Calculated properties

We ran r2SCAN on a 2D slab of Cl2Mg and found that its conduction band minimum below the vacuum level is 1.6 eV.

When Be2Pb3S5 (#160) is calculated with rev-vdW-DF2, the E_form is -0.7 eV per atom.